DFT results

formula & symmetry & system & theory & lattice constant a [Å] & lattice constant c [Å] & density [g/cm³] & mean distance to the nearest neighbour [Å] & shortest distance from S to its first shell of neighbours [Å] & longest distance from S to its first shell of neighbours [Å] \\
\hline
CoMnS$_{2}$ & R$\bar{3}$m & uniaxial strain ε = +1% along [0001] & DFT-PBEsol & 3.410 & 16.14 & 5.457 & 2.348 & 2.309 & 2.464 \\